DFT results

With Boltzmann equation in r2SCAN, we obtain for In5P3S3 (Pmm2) an off-diagonal share of the lattice thermal conductivity at room temperature from r2SCAN Boltzmann transport of 1.01 %, a ratio of κ_L in the most conductive direction to that in the least conductive at room temperature (Boltzmann transport, r²SCAN) of 2.52, a worst-direction phonon thermal conductivity k_ph at room temperature (Boltzmann transport, r2SCAN) of 4.13 W m-1 K-1, a mean fractional phonon linewidth at room temperature from r²SCAN Boltzmann transport calculations of 1.11 % and an average lattice thermal conductivity at room temperature from the Boltzmann transport equation with r2SCAN of 6.93 W m-1 K-1.

With Boltzmann equation in r2SCAN, we obtain for Ag2Ta4O11 (R-3c) an off-diagonal share of the lattice thermal conductivity at room temperature from r2SCAN Boltzmann transport of 49.05 %, a ratio of κ_L in the most conductive direction to that in the least conductive at room temperature (Boltzmann transport, r²SCAN) of 1.51, a worst-direction phonon thermal conductivity k_ph at room temperature (Boltzmann transport, r2SCAN) of 1.32 W m-1 K-1, a mean fractional phonon linewidth at room temperature from r²SCAN Boltzmann transport calculations of 7.37 %, an average lattice thermal conductivity at room temperature from the Boltzmann transport equation with r2SCAN of 1.54 W m-1 K-1 and a mean phonon thermal conductivity κ_ph at room temperature and 20 nm grain size calculated with the r2SCAN functional of 1.35 W m-1 K-1.

With Boltzmann equation in r2SCAN+rVV10, we obtain for Zn2GeS4 (I-42m) an off-diagonal share of the lattice thermal conductivity at room temperature from r2SCAN Boltzmann transport of 0.63 %, a ratio of κ_L in the most conductive direction to that in the least conductive at room temperature (Boltzmann transport, r²SCAN) of 1.67, a worst-direction phonon thermal conductivity k_ph at room temperature (Boltzmann transport, r2SCAN) of 10.05 W m-1 K-1, a mean fractional phonon linewidth at room temperature from r²SCAN Boltzmann transport calculations of 1.23 % and a r²SCAN+rVV10 κ_l,avg at room temperature of 12.29 W m-1 K-1.

Calculations on ScAlO3 (P6_3cm) with Boltzmann equation in r2SCAN yield an off-diagonal share of the lattice thermal conductivity at room temperature from r2SCAN Boltzmann transport of 5.71 %, a ratio of κ_L in the most conductive direction to that in the least conductive at room temperature (Boltzmann transport, r²SCAN) of 1.05, a worst-direction phonon thermal conductivity k_ph at room temperature (Boltzmann transport, r2SCAN) of 17.29 W m-1 K-1, a mean fractional phonon linewidth at room temperature from r²SCAN Boltzmann transport calculations of 1.29 % and a lattice thermal conductivity (κ_xx + κ_yy + κ_zz)/3 at room temperature in r2SCAN of 17.6 W m-1 K-1.

With Boltzmann equation in r2SCAN+rVV10, we obtain for CaCd2Te3 (Cc) an off-diagonal share of the lattice thermal conductivity at room temperature from r2SCAN Boltzmann transport of 13.44 %, a ratio of κ_L in the most conductive direction to that in the least conductive at room temperature (Boltzmann transport, r²SCAN) of 1.08, a worst-direction phonon thermal conductivity k_ph at room temperature (Boltzmann transport, r2SCAN) of 0.87 W m-1 K-1, a mean fractional phonon linewidth at room temperature from r²SCAN Boltzmann transport calculations of 3.01 % and an average lattice thermal conductivity at room temperature from the Boltzmann transport equation with r2SCAN of 0.90 W m-1 K-1.

With Boltzmann equation in r2SCAN, we obtain for Na2TeO3 (P21/c) an off-diagonal share of the lattice thermal conductivity at room temperature from r2SCAN Boltzmann transport of 16.96 %, a ratio of κ_L in the most conductive direction to that in the least conductive at room temperature (Boltzmann transport, r²SCAN) of 1.10, a worst-direction phonon thermal conductivity k_ph at room temperature (Boltzmann transport, r2SCAN) of 1.77 W m-1 K-1, a mean fractional phonon linewidth at room temperature from r²SCAN Boltzmann transport calculations of 4.85 % and a lattice thermal conductivity (κ_xx + κ_yy + κ_zz)/3 at room temperature in r2SCAN of 1.85 W m-1 K-1.

Calculations on ilmenite NaSbO3 (R-3) with Boltzmann equation in r2SCAN yield an off-diagonal share of the lattice thermal conductivity at room temperature from r2SCAN Boltzmann transport of 2.30 %, a κ_ph anisotropy (most conductive over least conductive direction) at room temperature in r2SCAN of 3.84, a lowest directional κ_L at room temperature (r2SCAN) of 3.09 W m-1 K-1, a mean relative phonon linewidth at room temperature (r2SCAN) of 1.4 % and an average lattice thermal conductivity at room temperature from the Boltzmann transport equation with r2SCAN of 8.96 W m-1 K-1.

With Boltzmann equation in r2SCAN+rVV10, we obtain for NdScTe3 (Pnma) an off-diagonal share of the lattice thermal conductivity at room temperature from r2SCAN Boltzmann transport of 20.60 % and a mean fractional phonon linewidth at room temperature from r²SCAN Boltzmann transport calculations of 4.43 %.

With Boltzmann equation in r2SCAN+rVV10, we obtain for ErOBr (P4/nmm) an off-diagonal share of the lattice thermal conductivity at room temperature from r2SCAN Boltzmann transport of 1.50 %, a ratio of κ_L in the most conductive direction to that in the least conductive at room temperature (Boltzmann transport, r²SCAN) of 10.66, a worst-direction phonon thermal conductivity k_ph at room temperature (Boltzmann transport, r2SCAN) of 0.90 W m-1 K-1, a mean fractional phonon linewidth at room temperature from r²SCAN Boltzmann transport calculations of 1.40 % and a r²SCAN+rVV10 κ_l,avg at room temperature of 6.69 W m-1 K-1.

With Boltzmann equation in r2SCAN, we obtain for Ag2ZnSnTe4 (I-4) an off-diagonal share of the lattice thermal conductivity at room temperature from r2SCAN Boltzmann transport of 4.71 %, a ratio of κ_L in the most conductive direction to that in the least conductive at room temperature (Boltzmann transport, r²SCAN) of 1.02, a worst-direction phonon thermal conductivity k_ph at room temperature (Boltzmann transport, r2SCAN) of 1.66 W m-1 K-1, a mean relative phonon linewidth at room temperature (r2SCAN) of 3.9 % and a lattice thermal conductivity (κ_xx + κ_yy + κ_zz)/3 at room temperature in r2SCAN of 1.69 W m-1 K-1.

Calculations on La6WO12 (R-3) with Boltzmann equation in r2SCAN yield an off-diagonal share of the lattice thermal conductivity at room temperature from r2SCAN Boltzmann transport of 12.13 %, a ratio of κ_L in the most conductive direction to that in the least conductive at room temperature (Boltzmann transport, r²SCAN) of 1.23, a lowest directional κ_L at room temperature (r2SCAN) of 3.25 W m-1 K-1, a mean fractional phonon linewidth at room temperature from r²SCAN Boltzmann transport calculations of 2.78 % and an average lattice thermal conductivity at room temperature from the Boltzmann transport equation with r2SCAN of 3.50 W m-1 K-1.

With Boltzmann equation in r2SCAN, we obtain for ZnBeO2 (Pna2_1) an off-diagonal share of the lattice thermal conductivity at room temperature from r2SCAN Boltzmann transport of 1.57 %, a ratio of κ_L in the most conductive direction to that in the least conductive at room temperature (Boltzmann transport, r²SCAN) of 1.17, a worst-direction phonon thermal conductivity k_ph at room temperature (Boltzmann transport, r2SCAN) of 21.36 W m-1 K-1, a mean fractional phonon linewidth at room temperature from r²SCAN Boltzmann transport calculations of 0.89 %, an average lattice thermal conductivity at room temperature from the Boltzmann transport equation with r2SCAN of 23.41 W m-1 K-1 and a mean phonon thermal conductivity κ_ph at room temperature and 20 nm grain size calculated with the r2SCAN functional of 4.73 W m-1 K-1.

Calculations on CaCd2Se3 (Imm2) with Boltzmann equation in r2SCAN+rVV10 yield an off-diagonal share of the lattice thermal conductivity at room temperature from r2SCAN Boltzmann transport of 4.65 %, a ratio of κ_L in the most conductive direction to that in the least conductive at room temperature (Boltzmann transport, r²SCAN) of 1.81, a worst-direction phonon thermal conductivity k_ph at room temperature (Boltzmann transport, r2SCAN) of 1.61 W m-1 K-1, a mean fractional phonon linewidth at room temperature from r²SCAN Boltzmann transport calculations of 2.86 % and an average lattice thermal conductivity at room temperature from the Boltzmann transport equation with r2SCAN of 2.08 W m-1 K-1.

Calculations on CsBe4P3 (P4/mmm) with Boltzmann equation in r2SCAN+rVV10 yield an off-diagonal share of the lattice thermal conductivity at room temperature from r2SCAN Boltzmann transport of 2.07 %, a ratio of κ_L in the most conductive direction to that in the least conductive at room temperature (Boltzmann transport, r²SCAN) of 3.83, a worst-direction phonon thermal conductivity k_ph at room temperature (Boltzmann transport, r2SCAN) of 3.67 W m-1 K-1, a mean fractional phonon linewidth at room temperature from r²SCAN Boltzmann transport calculations of 1.38 % and an average lattice thermal conductivity at room temperature from the Boltzmann transport equation with r2SCAN of 10.60 W m-1 K-1.

Calculations on Cu6TaNbS8 (P-4m2) with Boltzmann equation in r2SCAN yield an off-diagonal share of the lattice thermal conductivity at room temperature from r2SCAN Boltzmann transport of 2.79 %, a ratio of κ_L in the most conductive direction to that in the least conductive at room temperature (Boltzmann transport, r²SCAN) of 1.03, a worst-direction phonon thermal conductivity k_ph at room temperature (Boltzmann transport, r2SCAN) of 4.03 W m-1 K-1, a mean relative phonon linewidth at room temperature (r2SCAN) of 2.3 % and a lattice thermal conductivity (κ_xx + κ_yy + κ_zz)/3 at room temperature in r2SCAN of 4.07 W m-1 K-1.

Calculations on Ba3Si2As4 (C2/c) with Boltzmann equation in r2SCAN+rVV10 yield an off-diagonal share of the lattice thermal conductivity at room temperature from r2SCAN Boltzmann transport of 10.00 %, a ratio of κ_L in the most conductive direction to that in the least conductive at room temperature (Boltzmann transport, r²SCAN) of 1.33, a worst-direction phonon thermal conductivity k_ph at room temperature (Boltzmann transport, r2SCAN) of 1.28 W m-1 K-1, a mean fractional phonon linewidth at room temperature from r²SCAN Boltzmann transport calculations of 1.70 %, an average lattice thermal conductivity at room temperature from the Boltzmann transport equation with r2SCAN of 1.42 W m-1 K-1 and a r²SCAN+rVV10 κ_l,avg at room temperature and grain size d = 20 nm of 0.741 W m-1 K-1.

Calculations on MgGeAs2 (I-42d) with Boltzmann equation in r2SCAN yield an off-diagonal share of the lattice thermal conductivity at room temperature from r2SCAN Boltzmann transport of 0.97 %, a ratio of κ_L in the most conductive direction to that in the least conductive at room temperature (Boltzmann transport, r²SCAN) of 1.12, a worst-direction phonon thermal conductivity k_ph at room temperature (Boltzmann transport, r2SCAN) of 15.28 W m-1 K-1, a mean fractional phonon linewidth at room temperature from r²SCAN Boltzmann transport calculations of 0.60 % and a lattice thermal conductivity (κ_xx + κ_yy + κ_zz)/3 at room temperature in r2SCAN of 15.9 W m-1 K-1.

With Boltzmann equation in r2SCAN, we obtain for TlZn3GaO6 (R3m) an off-diagonal share of the lattice thermal conductivity at room temperature from r2SCAN Boltzmann transport of 2.00 %, a ratio of κ_L in the most conductive direction to that in the least conductive at room temperature (Boltzmann transport, r²SCAN) of 1.98, a worst-direction phonon thermal conductivity k_ph at room temperature (Boltzmann transport, r2SCAN) of 9.97 W m-1 K-1, a mean fractional phonon linewidth at room temperature from r²SCAN Boltzmann transport calculations of 1.60 %, an average lattice thermal conductivity at room temperature from the Boltzmann transport equation with r2SCAN of 16.46 W m-1 K-1 and a mean phonon thermal conductivity κ_ph at room temperature and 20 nm grain size calculated with the r2SCAN functional of 4.57 W m-1 K-1.

With Boltzmann equation in r2SCAN, we obtain for Zn2TeO5 (C2/c) an off-diagonal share of the lattice thermal conductivity at room temperature from r2SCAN Boltzmann transport of 14.65 %, a ratio of κ_L in the most conductive direction to that in the least conductive at room temperature (Boltzmann transport, r²SCAN) of 1.62, a worst-direction phonon thermal conductivity k_ph at room temperature (Boltzmann transport, r2SCAN) of 2.55 W m-1 K-1, a mean fractional phonon linewidth at room temperature from r²SCAN Boltzmann transport calculations of 3.04 % and a lattice thermal conductivity (κ_xx + κ_yy + κ_zz)/3 at room temperature in r2SCAN of 3.3 W m-1 K-1.

With Boltzmann equation in r2SCAN, we obtain for SrIn2O4 (Fd-3m) an off-diagonal share of the lattice thermal conductivity at room temperature from r2SCAN Boltzmann transport of 6.50 %, a ratio of κ_L in the most conductive direction to that in the least conductive at room temperature (Boltzmann transport, r²SCAN) of 1.00, a worst-direction phonon thermal conductivity k_ph at room temperature (Boltzmann transport, r2SCAN) of 9.71 W m-1 K-1, a mean relative phonon linewidth at room temperature (r2SCAN) of 2.1 % and a lattice thermal conductivity (κ_xx + κ_yy + κ_zz)/3 at room temperature in r2SCAN of 9.71 W m-1 K-1.

With Boltzmann equation in r2SCAN+rVV10, we obtain for MgCdBe2Se4 (I-42m) an off-diagonal share of the lattice thermal conductivity at room temperature from r2SCAN Boltzmann transport of 0.88 %, a maximum-to-minimum directional phonon thermal conductivity ratio at room temperature from vdW-corrected r²SCAN of 1.38, a lattice thermal conductivity along the least conductive direction at room temperature (dispersion-corrected r2SCAN) of 7.30 W m-1 K-1, a mean relative phonon linewidth at room temperature (dispersion-corrected r2SCAN) of 1.0 % and an average lattice thermal conductivity at room temperature from the Boltzmann transport equation with r2SCAN of 9.16 W m-1 K-1.

With Boltzmann equation in r2SCAN, we obtain for delta′-SrSiO3 an off-diagonal share of the lattice thermal conductivity at room temperature from r2SCAN Boltzmann transport of 18.16 %, a ratio of κ_L in the most conductive direction to that in the least conductive at room temperature (Boltzmann transport, r²SCAN) of 1.30, a lowest directional κ_L at room temperature (r2SCAN) of 1.90 W m-1 K-1, a mean fractional phonon linewidth at room temperature from r²SCAN Boltzmann transport calculations of 2.34 % and an average lattice thermal conductivity at room temperature from the Boltzmann transport equation with r2SCAN of 2.20 W m-1 K-1.

Calculations on Nb2Pd3Se8 (Pbam) with Boltzmann equation in r2SCAN+rVV10 yield an off-diagonal share of the lattice thermal conductivity at room temperature from r2SCAN Boltzmann transport of 0.96 %, a ratio of κ_L in the most conductive direction to that in the least conductive at room temperature (Boltzmann transport, r²SCAN) of 8.18, a worst-direction phonon thermal conductivity k_ph at room temperature (Boltzmann transport, r2SCAN) of 2.52 W m-1 K-1, a mean fractional phonon linewidth at room temperature from r²SCAN Boltzmann transport calculations of 0.65 % and an average lattice thermal conductivity at room temperature from the Boltzmann transport equation with r2SCAN of 8.76 W m-1 K-1.

With Boltzmann equation in r2SCAN, we obtain for Gd3InO6 (R-3) an off-diagonal share of the lattice thermal conductivity at room temperature from r2SCAN Boltzmann transport of 4.00 % and a mean fractional phonon linewidth at room temperature from r²SCAN Boltzmann transport calculations of 1.70 %.